formula  symmetry  system  method  spectral weight on magnetic ions normalised to the total at the poorer edge of the DMFT energy gap, assigned 0 if there is no gap or a broad band sets it [%]
Co2Si  Pnma  double counting: fixed, kelvin: 600  r2SCAN+DMFT at 600 K with a fixed double counting  0.00
Mn$_4$Ni$_{15}$Ga  P4/mmm  double counting: fixed, kelvin: 600  r2SCAN+DMFT at 600 K with a fixed double counting  0.00
orthorhombic MnCoSi  Pnma  double counting: fixed, kelvin: 600  r2SCAN+DMFT at 600 K with a fixed double counting  0.00
Co$_8$Ga  I4/mmm  double counting: fixed, kelvin: 600  r2SCAN+DMFT at 600 K with a fixed double counting  0.00
Fe7Ni5  Cmmm  double counting: fixed, kelvin: 600  r2SCAN+DMFT at 600 K with a fixed double counting  0.00
TaCoIr  P6$_3$/mmc  double counting: fixed, kelvin: 600  r2SCAN+DMFT at 600 K with a fixed double counting  0.00
VS$_3$  P2$_1$/m  u: 7.5, double counting: following, kelvin: 600  r2SCAN+DMFT at 600 K with U = 7.5 eV  0.00
Ni2Pd  I4/mmm  double counting: fixed, kelvin: 600  r2SCAN+DMFT at 600 K with a fixed double counting  0.00
orthorhombic CaVO$_3$  -  double counting: following, kelvin: 600  r2SCAN+DMFT at 600 K  0.00
Mn$_6$GeSi  P4/mmm  double counting: fixed, kelvin: 600  r2SCAN+DMFT at 600 K with a fixed double counting  0.00
Mn$_5$Ge  Cmmm  double counting: fixed, kelvin: 600  r2SCAN+DMFT at 600 K with a fixed double counting  0.00
MgMo$_2$O$_4$  Fd$\bar{3}$m  double counting: following, kelvin: 600  r2SCAN+DMFT at 600 K  0.00
MnAl2  Immm  double counting: fixed, kelvin: 600  r2SCAN+DMFT at 600 K with a fixed double counting  0.00
cubic double perovskite Ba$_2$CaOsO$_6$  -  double counting: following, kelvin: 600  r2SCAN+DMFT at 600 K  0.00
Co$_{28}$Al  I$\bar{4}$3m  double counting: fixed, kelvin: 600  r2SCAN+DMFT at 600 K with a fixed double counting  0.00
orthorhombic CaNbO$_3$  -  double counting: following, kelvin: 600  r2SCAN+DMFT at 600 K  0.00
W$_2$MoMn$_3$B$_4$  Amm2  double counting: fixed, kelvin: 600  r2SCAN+DMFT at 600 K with a fixed double counting  0.00
Mn$_5$GeB$_2$  I4/mcm  double counting: fixed, kelvin: 600  r2SCAN+DMFT at 600 K with a fixed double counting  0.00
orthorhombic MnFeP  -  double counting: fixed, kelvin: 600  r2SCAN+DMFT at 600 K with a fixed double counting  0.00
Nb$_2$MnFe$_3$  P6$_3$/mmc  double counting: fixed, kelvin: 600  r2SCAN+DMFT at 600 K with a fixed double counting  0.00
Mn$_4$Rh$_2$As$_3$  Amm2  double counting: fixed, kelvin: 600  r2SCAN+DMFT at 600 K with a fixed double counting  0.00
Ni$_7$Ir$_3$  C2/m  double counting: fixed, kelvin: 600  r2SCAN+DMFT at 600 K with a fixed double counting  0.00
Co$_4$Ni$_{15}$Ge  P4/mmm  double counting: fixed, kelvin: 600  r2SCAN+DMFT at 600 K with a fixed double counting  0.00
Fe$_2$Co$_3$  I4/mmm  double counting: fixed, kelvin: 600  r2SCAN+DMFT at 600 K with a fixed double counting  0.00
Mn$_2$Ga$_2$Si  P$\bar{3}$m1  double counting: fixed, kelvin: 600  r2SCAN+DMFT at 600 K with a fixed double counting  0.00
WFe2  P63/mmc  double counting: fixed, kelvin: 600  r2SCAN+DMFT at 600 K with a fixed double counting  0.00
Ni2MnAl  Fm-3m  double counting: fixed, kelvin: 600  r2SCAN+DMFT at 600 K with a fixed double counting  0.00
alpha-Sr$_2$VO$_4$  -  double counting: following, kelvin: 600  r2SCAN+DMFT at 600 K  0.00
MnFe$_7$  I4/mmm  double counting: fixed, kelvin: 600  r2SCAN+DMFT at 600 K with a fixed double counting  0.00
CaCoO$_3$  Cmcm  u: 10.0, double counting: following, kelvin: 600  r2SCAN+DMFT at 600 K with U = 10 eV  0.00
L10 MnPt  -  double counting: fixed, kelvin: 600  r2SCAN+DMFT at 600 K with a fixed double counting  0.00
Heusler Ni$_2$MnSn  Fm$\bar{3}$m  double counting: fixed, kelvin: 600  r2SCAN+DMFT at 600 K with a fixed double counting  0.00